Simulation summary

Crystal & Space group & Functional & Remark & Formation energy referenced to the Im-3m phases of CrGa4 and CrAl4 [meV per atom] \\
\hline
CrAlGa3 & #166 & SCAN & doubtful: the cell and its end members may not have kept one structure & -1.379 \\